First-principles data

formula & system & functional & remark & result \\
\hline
homogeneous gas reaction MoCl$_{5}$ + H → MoCl$_{4}$ + HCl (abstraction by H) & - & PW6B95-D3(BJ)//ωB97X-D3(BJ) & the same calculation in ωB97M-V missed its lab check on transition metals' reaction enthalpies & reaction enthalpy ΔH$_{r}$ (298 K) -248.6 kJ mol⁻¹ \\
gas-phase reaction CH3C(O)OH + cyclo[NHSiH2NHSiH2] → CH3C(O)OSiH2NHSiH2NH2 & second reactant: a molecular model of a silazane ring of two Si; surface modeled: silicon nitride & PBE0-D3(BJ)//ωB97X-D3(BJ) & not checked against measurements; a structure keeps a stray imaginary mode & reaction enthalpy ΔH$_{r}$ (298 K) -134.9 kJ mol⁻¹ \\
gas-phase reaction WO2Br2 → WOBr2 + O & - & rev-vdW-DF2//PBE0-D3(BJ) & not checked against measurements; a ground state's spin is unsure & heat of reaction, ΔH, at 298 K 741.0 kJ mol⁻¹ \\
gas-phase reaction SiH3CH2CHCH2 → CH2CCH2 + SiH4 & - & ωB97M-V//PBE0-D3(BJ) & not checked against measurements & heat of reaction, ΔH, at 298 K 154.1 kJ mol⁻¹ \\